Computed values

| compound | symmetry | theory | remark | highest zone-center phonon [cm⁻¹] |
|---|---|---|---|---|
| BeCdZn2S4 | I-42m | DFT-r2SCAN | without LO-TO splitting | 521 |